Calculated properties

We ran PET-OMat-S (machine-learned potential) on the WTa2TiN4 (11-20) surface in P3m1, #156 (7.2 Å film) and found that its surface energy is 2.4 J/m2.